A neutral Ti-on-Se antisite in TiSe in Pnma (32-atom cell) was studied in PBEsol, where its N(E) within ~0.4 eV of E_F equals 0.749 states/eV per atom.

ordered Hf1.5Zr1.5N2 in Cm, #8 was studied in PW91, where its N(E) within ~0.4 eV of E_F equals 0.612 states/eV per atom.

Within r2SCAN, a neutral vacant Se site (VSe) in rock-salt lanthanum monoselenide (calculated in a cell of 32 atoms) is found to have a N(E) within ~0.4 eV of E_F of 0.619 states/eV per atom.

Within PBE, B2 YZn in Pm-3m is found to have a N(E) within ~0.4 eV of E_F of 0.918 states/eV per atom, a ħω_p (directional average) of 4.164 eV and a directionally averaged resistivity–mean free path product of 10.66 10⁻¹⁶ Ω m².